{"formula": "Fe3Ni2", "sg": "#123", "case": "-1.2% isotropic strain within the (001) plane", "xc": "PET-OMat-S (machine-learned potential)", "energy relative to the unstrained cell [meV/atom]": 2.419, "mean in-plane stress, positive in tension [GPa]": -2.927}
{"formula": "Bi3SbTe6", "sg": "Pm", "case": "+3% biaxial strain in the (001) plane, other dimensions held", "xc": "SevenNet-0+D3(BJ) (machine-learned potential)", "energy relative to the unstrained cell [meV/atom]": 13.94, "mean in-plane stress, positive in tension [GPa]": 2.007}
{"formula": "TiSi2O6", "sg": "#21", "case": "-1.5% isotropic strain within the (001) plane", "xc": "MACE-MPA-0 (machine-learned potential)", "energy relative to the unstrained cell [meV/atom]": 2.336, "mean in-plane stress, positive in tension [GPa]": -1.560}
{"formula": "V2O5", "case": "free-standing 2D crystal, +2.4% uniaxial strain along the shortest lattice vector", "xc": "PET-OMAD-S+D3(BJ) (machine-learned potential)", "energy relative to the unstrained cell [meV/atom]": 3.391, "uniaxial stress, positive in tension [N/m]": 1.654}
{"formula": "KAu3S2", "sg": "#12", "case": "-2.25% isotropic strain within the (001) plane", "xc": "PET-MAD-S 1.6+D3(BJ) (machine-learned potential)", "remark": "doubtful: it relaxed to a cell whose proportions differ from the given one's by over 8%", "energy relative to the unstrained cell [meV/atom]": 2.106, "mean in-plane stress, positive in tension [GPa]": -0.529}
{"formula": "Ta5WC6", "sg": "#65", "case": "uniaxially strained by -1% along [001]", "xc": "PBE", "remark": "doubtful", "energy relative to the unstrained cell [meV/atom]": 2.987}
{"formula": "In2GaAlN4", "sg": "#6", "case": "uniaxially strained by +1% along [001]", "xc": "GFN1-xTB (tight binding)", "energy relative to the unstrained cell [meV/atom]": 0.464, "uniaxial stress, positive in tension [GPa]": 1.001}
{"formula": "Sn4SSe5Te2", "sg": "P3m1", "case": "+3% biaxial strain in the (0001) plane, other dimensions held", "xc": "PBE+D3", "remark": "doubtful", "energy relative to the unstrained cell [meV/atom]": 15.81}
{"formula": "Cs2GeCl6", "sg": "#225", "case": "-0.75% isotropic strain within the (001) plane", "xc": "PET-MAD-S 1.6 (machine-learned potential)", "energy relative to the unstrained cell [meV/atom]": 0.300, "mean in-plane stress, positive in tension [GPa]": -0.179}
{"formula": "chromatite (CaCrO4)", "case": "+1.5% isotropic strain within the (001) plane", "xc": "revPBE", "energy relative to the unstrained cell [meV/atom]": 1.818, "mean in-plane stress, positive in tension [GPa]": 1.270}
{"formula": "Al5PAs2Sb2", "sg": "#8", "case": "uniaxially strained by +2.4% along [001]", "xc": "PBE", "energy relative to the unstrained cell [meV/atom]": 4.942, "uniaxial stress, positive in tension [GPa]": 2.604}
{"formula": "BiSbS3", "case": "free-standing 2D crystal, biaxial in-plane strain ε = +1.6%", "xc": "PET-MAD-S 1.6 (machine-learned potential)", "energy relative to the unstrained cell [meV/atom]": 2.153, "mean in-plane stress, positive in tension [N/m]": 0.733}
{"formula": "CdZnSSe", "sg": "Pmm2", "case": "-1.6% biaxial strain in the (001) plane", "xc": "SevenNet-0 (machine-learned potential)", "energy relative to the unstrained cell [meV/atom]": 2.062, "mean in-plane stress, positive in tension [GPa]": -0.845}
{"formula": "orthorhombic Tl2Ba2CuO6", "sg": "#64", "case": "-2.4% isotropic strain within the (001) plane", "xc": "PET-MAD-S 1.6 (machine-learned potential)", "energy relative to the unstrained cell [meV/atom]": 9.614, "mean in-plane stress, positive in tension [GPa]": -4.218}
{"formula": "CdIn4As4S", "sg": "R3m", "case": "+1% biaxial strain in the (10-10) plane", "xc": "r²SCAN", "energy relative to the unstrained cell [meV/atom]": 1.725, "mean in-plane stress, positive in tension [GPa]": 1.018}
{"formula": "SnGeSiN4", "sg": "#6", "case": "under biaxial strain of +2% in the (001) plane, other dimensions fixed", "xc": "PET-OMAD-S (machine-learned potential)", "energy relative to the unstrained cell [meV/atom]": 11.58, "mean in-plane stress, positive in tension [GPa]": 6.974}
{"formula": "Zr2Al", "sg": "#140", "case": "under biaxial strain of +1.6% in the (001) plane, other dimensions fixed", "xc": "PET-OMat-S (machine-learned potential)", "energy relative to the unstrained cell [meV/atom]": 6.228, "mean in-plane stress, positive in tension [GPa]": 2.896}
{"formula": "ordered Ga0.75Al0.25N", "sg": "#156", "case": "uniaxially strained by -1% along [0001]", "xc": "GFN1-xTB (tight binding)", "energy relative to the unstrained cell [meV/atom]": 0.701, "uniaxial stress, positive in tension [GPa]": -1.764}
{"formula": "Ag3PO4", "sg": "#15", "case": "under biaxial strain of +2% in the (010) plane, other dimensions fixed", "xc": "PET-OMat-S (machine-learned potential)", "energy relative to the unstrained cell [meV/atom]": 4.354, "mean in-plane stress, positive in tension [GPa]": 2.283}
{"formula": "white tin (Sn)", "case": "+3% isotropic strain within the (001) plane", "xc": "PBEsol", "remark": "doubtful", "energy relative to the unstrained cell [meV/atom]": 14.81}
{"formula": "InTe", "sg": "C2/m", "case": "+1.5% biaxial strain in the (001) plane, other dimensions held", "xc": "PBE+D3", "remark": "doubtful: it relaxed to a cell whose proportions differ from the given one's by over 8%", "energy relative to the unstrained cell [meV/atom]": 4.100, "mean in-plane stress, positive in tension [GPa]": 1.260}
{"formula": "ordered WGe0.5Si1.5", "sg": "#38", "case": "+1.6% isotropic strain within the (001) plane", "xc": "PBEsol", "energy relative to the unstrained cell [meV/atom]": 10.49, "mean in-plane stress, positive in tension [GPa]": 7.570}
{"formula": "ordered WGe0.6Si1.4", "sg": "#42", "case": "uniaxially strained by -2% along [100]", "xc": "PET-MAD-S 1.6 (machine-learned potential)", "energy relative to the unstrained cell [meV/atom]": 7.539, "uniaxial stress, positive in tension [GPa]": -8.888}
{"formula": "Sn6C5", "sg": "#12", "case": "+2.25% [010]/[001] shear strain", "xc": "PET-OMat-S (machine-learned potential)", "energy relative to the unstrained cell [meV/atom]": 1.644, "shear stress [GPa]": 1.463}